Simulation summary

Pca2_1 ZrO₂ (101) slab in vacuum (8 cation layers), ε_biaxial = -1.5%, 1 OH⁻(ads) on P+ and 1 H⁺(ads) on P− per cell of area 36 Å², polar axis ∥ [001]
functional: r2SCAN+rVV10
remark: not checked against measurements
surface energy (mean of both faces, relative to the equally strained crystal and free H2O at 0 K): 1.35 J m⁻²
energy relative to the bulk monoclinic (P21/c) phase without strain and free H2O at 0 K: 431.8 meV per cation
bulk energy difference ΔE (equally strained parent crystal minus unstrained monoclinic P21/c): 53.3 meV per cation